Calculated properties

r2SCAN meta-GGA predicts that the (101) facet of tetragonal Ba6Fe8S15 (space group I4/m) (Fe-terminated, with 3 S beneath and, on the other side, S-terminated, with BaFeS2 beneath) has a surface energy averaged over both terminations of 0.53 J/m2 and an azimuthally averaged mean surface stress (tensile > 0) of 0.3 N/m.

r2SCAN meta-GGA gives the (0001) facet of rhombohedral Zr5C3N2 (space group R-3m) (terminated by half a layer of N, with Zr, C and Zr beneath) a surface energy averaged over both terminations of 2.82 J/m2 and an azimuthally averaged mean surface stress (tensile > 0) of -2.1 N/m.

r2SCAN meta-GGA predicts that the (01-12) facet of rhombohedral FeRh4Si2 (space group R-3m) (terminated by 2 Rh, with 2 Si beneath and, on the other side, Fe-terminated, with 2 Rh beneath) has a surface energy averaged over both terminations of 2.08 J/m2 and an azimuthally averaged mean surface stress (tensile > 0) of 2.6 N/m.

r2SCAN meta-GGA predicts that the (211) surface of Sr3Ir4In4 (space group I-43m) (ending in Sr (out of SrIrIn) over In and, on the other side, ending in IrIn (out of SrIrIn) over 2 Ir) has a surface energy averaged over both terminations of 1.06 J/m2 and an azimuthally averaged mean surface stress (tensile > 0) of 1.2 N/m.

r2SCAN meta-GGA gives the (331) facet of cubic Ho2Sn2O7 (space group Fd-3m) (O-terminated, with O and Ho3SnO4 beneath and, on the other side, terminated by 2 O, with O beneath) a surface energy averaged over both terminations of 1.62 J/m2 and an azimuthally averaged mean surface stress (tensile > 0) of 2.0 N/m.

r2SCAN meta-GGA gives the (001) facet of tetragonal TbRhIn5 (space group P4/mmm) (terminated by 2 In, with Rh beneath and, on the other side, TbIn-terminated, with 2 In beneath) a surface energy averaged over both terminations of 0.96 J/m2 and an azimuthally averaged mean surface stress (tensile > 0) of 1.5 N/m.

r2SCAN meta-GGA predicts that the (100) facet of tetragonal Fe2Pd3Au (space group P4/mmm) (Fe2Au-terminated, with 3 Pd beneath and, on the other side, terminated by 3 Pd, with Fe2Au beneath) has a surface energy averaged over both terminations of 1.68 J/m2 and an azimuthally averaged mean surface stress (tensile > 0) of 1.2 N/m.

r2SCAN meta-GGA gives the (010) facet of orthorhombic Sc4AgAl3 (space group Pmmm) (Sc2Al2-terminated, with Sc2AgAl beneath and, on the other side, Sc2AgAl-terminated, with Sc2Al2 beneath) a surface energy averaged over both terminations of 1.34 J/m2 and an azimuthally averaged mean surface stress (tensile > 0) of 1.5 N/m.

r2SCAN meta-GGA gives the (110) surface of La2C3 (space group I-43d) (ending in 2 C over C and, on the other side, ending in C over La) a surface energy averaged over both terminations of 0.82 J/m2 and an azimuthally averaged mean surface stress (tensile > 0) of -0.4 N/m.

r2SCAN meta-GGA predicts that the (111) facet of cubic WBe22 (space group Fd-3m) (terminated by 6 Be, with 3 Be beneath and, on the other side, terminated by 10 Be, with 6 Be beneath) has a surface energy averaged over both terminations of 2.06 J/m2 and an azimuthally averaged mean surface stress (tensile > 0) of 1.8 N/m.

r2SCAN meta-GGA predicts that the (001) facet of tetragonal SrIrPtSn2 (space group P4/nmm) (Sn-terminated, with 2 Pt beneath and, on the other side, Sr-terminated, with Ir beneath) has a surface energy averaged over both terminations of 1.05 J/m2 and an azimuthally averaged mean surface stress (tensile > 0) of 1.5 N/m.

r2SCAN meta-GGA gives the (001) facet of tetragonal Ti3Pd5 (space group P4/mmm) (Pd-terminated, with Ti beneath) a surface energy averaged over both terminations of 1.95 J/m2 and an azimuthally averaged mean surface stress (tensile > 0) of 3.4 N/m.

r2SCAN meta-GGA gives the (101) surface of SrMg2InGe (space group I4mm) (ending in half a plane of Sr over Mg) a surface energy averaged over both terminations of 0.84 J/m2 and an azimuthally averaged mean surface stress (tensile > 0) of 0.3 N/m.

r2SCAN+rVV10 gives the (010) facet of monoclinic C12H8AgN2O4 (space group P21/c) (terminated by H (out of CH), with N, half a layer of C, O (out of CO), H, half a layer of C, C (out of CO), half a layer of C, C, C (out of CH) and H beneath) a surface energy averaged over both terminations of 0.43 J/m2, an offset of the empty surface band minimum below the bulk CBM of 0.53 eV and an azimuthally averaged mean surface stress (tensile > 0) of 0.1 N/m.

r2SCAN meta-GGA gives the (0001) facet of hexagonal YCuIn (space group P-62m) (Cu2In3-terminated, with Y3Cu beneath and, on the other side, Y3Cu-terminated, with Cu2In3 beneath) a surface energy averaged over both terminations of 1.34 J/m2 and an azimuthally averaged mean surface stress (tensile > 0) of 1.2 N/m.

r2SCAN meta-GGA predicts that the (001) surface of Ca2Fe7O11 (space group C2/m) (ending in O over Fe and, on the other side, ending in CaO over O and Fe) has a surface energy averaged over both terminations of 1.27 J/m2 and an azimuthally averaged mean surface stress (tensile > 0) of -0.5 N/m.

r2SCAN meta-GGA predicts that the (210) facet of tetragonal MgRu2Ga2 (space group P4/mbm) (Mg-terminated, with Ga beneath and, on the other side, Ga-terminated, with Ga and Ru beneath) has a surface energy averaged over both terminations of 1.71 J/m2 and an azimuthally averaged mean surface stress (tensile > 0) of 2.3 N/m.

r2SCAN meta-GGA predicts that the (100) surface of HfIr3 (space group Pm-3m) (ending in HfIr over 2 Ir and, on the other side, ending in 2 Ir over HfIr) has a surface energy averaged over both terminations of 3.19 J/m2 and an azimuthally averaged mean surface stress (tensile > 0) of 2.9 N/m.

r2SCAN+rVV10 gives the (01-12) facet of rhombohedral MgSe (space group R3m) (terminated by half a layer of Mg, with Se beneath and, on the other side, terminated by half a layer of Mg, with Se and Se beneath) a surface energy averaged over both terminations of 0.75 J/m2, an occupied surface-state energy relative to the VBM of 0.92 eV and an azimuthally averaged mean surface stress (tensile > 0) of 0.1 N/m.

r2SCAN meta-GGA predicts that the (11-21) facet of hexagonal LiEu4(CN2)3I3 (space group P63/mmc) (N-terminated, with Eu2I beneath and, on the other side, N-terminated, with I beneath) has a surface energy averaged over both terminations of 0.58 J/m2 and an azimuthally averaged mean surface stress (tensile > 0) of 0.0 N/m.

r2SCAN meta-GGA gives the (210) facet of monoclinic Ag2B2Se3S (space group C2) (Se-terminated, with AgB2Se beneath and, on the other side, S-terminated, with Ag beneath) a surface energy averaged over both terminations of 0.27 J/m2, an offset of the empty surface band minimum below the bulk CBM of 0.70 eV and an azimuthally averaged mean surface stress (tensile > 0) of 0.7 N/m.

r2SCAN meta-GGA gives the (130) facet of orthorhombic Ti3WIr2 (space group Cmmm) (terminated by 2 Ti (out of 3 Ti), with WIr2 beneath and, on the other side, terminated by Ti (out of 3 Ti), with WIr2 beneath) a surface energy averaged over both terminations of 3.15 J/m2 and an azimuthally averaged mean surface stress (tensile > 0) of 2.9 N/m.

r2SCAN meta-GGA gives the (100) facet of cubic YFe4P12 (space group Im-3) (terminated by 4 P, with 4 Fe beneath and, on the other side, YP4-terminated, with 4 P beneath) a surface energy averaged over both terminations of 1.42 J/m2 and an azimuthally averaged mean surface stress (tensile > 0) of 0.0 N/m.

r2SCAN meta-GGA gives the (11-1) surface of AgAlSeS (space group Cc) (ending in S over Al and, on the other side, ending in Ag over S) a surface energy averaged over both terminations of 0.49 J/m2, an occupied surface-state energy relative to the VBM of 0.17 eV and an azimuthally averaged mean surface stress (tensile > 0) of -0.3 N/m.